At the LDA + Kubo-Greenwood on PBEsol geometries level, H atoms randomly occupying interstitial sites in Co (cobalt) (P63/mmc, #194) (defect-to-lattice-site ratio 6.2:100, initial spin moments aligned parallel, no thermal displacements, directional average) (remark: not checked against measurements; the extrapolation to zero broadening is over 20% unsure; may be somewhat high, as the method gives the perfect crystal a resistivity too; functionals differ widely on it) shows a residual resistivity ρ_↑ of the spin channel parallel to the initial magnetic moments of 9.7 μΩ-cm and a spin-down residual resistivity (spin antiparallel to the initial moments) of 9.9 μΩ-cm.
At the r²SCAN + Kubo-Greenwood on PBEsol geometries level, amorphous CoAl (melt-quenched, begun with parallel moments, atoms at rest) (remark: the same calculation in PBEsol missed its lab check on glasses; this functional tends to overestimate metals' moments; a learned potential made the glass) shows a residual resistivity of one spin channel alone (spin parallel to the starting moments) of 270 μΩ cm and a residual resistivity of one spin channel alone (spin antiparallel to the starting moments) of 660 μΩ cm.